Computed values

crystal, space group, case, method, remark, result
Ba2PbSn3O9, "P4/mmm, tetragonal", -, DFT-PBE, -, lowest zone-centre optic mode frequency (negative when imaginary) -79.38 cm⁻¹
CuAu-ordered GaAlAs2, "P-4m2, tetragonal", +1% (001) biaxial strain, DFT (LDA), -, lowest zone-centre optic mode frequency (negative when imaginary) 83.20 cm⁻¹
Ga4NAs2Sb, "Pmm2, orthorhombic", -, PET-OMat-S (machine-learned potential), -, lowest zone-centre optic mode frequency (negative when imaginary) 48.08 cm⁻¹
beta-Li3VO4, -, +1.5% (001) biaxial strain, DFT-PBEsol, -, lowest zone-centre optic mode frequency (negative when imaginary) 140.8 cm⁻¹; mean high-frequency relative permittivity 3.237; polarization-averaged long-wavelength refractive index 1.799
GaNi2Al, "Fm-3m, cubic", -, DFT (r2SCAN), -, lowest zone-centre optic mode frequency (negative when imaginary) 164.5 cm⁻¹
YLu3Ni4Sb4, "P-43m, cubic", at 12 GPa, DFT-PBEsol, -, lowest zone-centre optic mode frequency (negative when imaginary) 96.37 cm⁻¹
B2 CoGa, "Pm-3m, cubic", -3% (001) biaxial strain, DFT (r2SCAN), "doubtful: differences from other cells or methods may come from unequal k-meshes, smearings or other settings", lowest zone-centre optic mode frequency (negative when imaginary) 245.2 cm⁻¹
FeBr2, -, two-dimensional crystal, DFT-PBEsol, -, lowest zone-centre optic mode frequency (negative when imaginary) 93.00 cm⁻¹
H2ZnO2, -, "two-dimensional crystal, both in-plane lattice constants changed by +2%", PET-OMat-S (machine-learned potential), -, lowest zone-centre optic mode frequency (negative when imaginary) 202.6 cm⁻¹
Tl3AsSe3, "R3m, rhombohedral", +1% (10-10) biaxial strain, DFT-PBE, -, lowest zone-centre optic mode frequency (negative when imaginary) 17.20 cm⁻¹
CaGa2, "P63/mmc, hexagonal", -, optB88-vdW, "doubtful: the pseudopotential, basis or grid may have caused an error", lowest zone-centre optic mode frequency (negative when imaginary) 126.2 cm⁻¹
Al4PSbAs2, I-4, +2.4% biaxial strain in the (001) plane, DFT-PBEsol, -, lowest zone-centre optic mode frequency (negative when imaginary) 90.57 cm⁻¹
In7As6Sb, "I-4m2, tetragonal", -, GFN1-xTB (tight binding), -, lowest zone-centre optic mode frequency (negative when imaginary) -28.06 cm⁻¹
Al3AsSb2, "P3m1, trigonal", -, PET-OMAD-S (machine-learned potential), -, lowest zone-centre optic mode frequency (negative when imaginary) 44.23 cm⁻¹
BiNbO4, "Cmmm, orthorhombic", -, vdW-DF-cx, -, lowest zone-centre optic mode frequency (negative when imaginary) -163.4 cm⁻¹
chalcopyrite CuAlTe2, -, -, DFT-PBE, -, lowest zone-centre optic mode frequency (negative when imaginary) 57.35 cm⁻¹